Computed values

1. Pt$_2$Mo$_3$W$_3$ in P-4m2, +2.4% equibiaxial strain in (001): r²SCAN DOS within ~0.2 eV of E$_F$ 0.805 states/eV per atom, energy relative to the unstrained structure 16.32 meV atom⁻¹, ⟨σ$_∥$⟩ (tension positive) 6.702 GPa
2. Sc2TiInO6 in R3, on the lattice of Sc2TiBiO6: PBEsol DOS within ~0.2 eV of E$_F$ 0.450 states/eV per atom
3. InHf$_5$ in Cmmm: MS-PBEl DOS within ~0.2 eV of E$_F$ 1.089 states/eV per atom
4. Pt$_2$PdSi$_4$ in R-3m, constrained to the PdNi$_2$Si$_4$ lattice: PBEsol DOS within ~0.2 eV of E$_F$ 0.263 states/eV per atom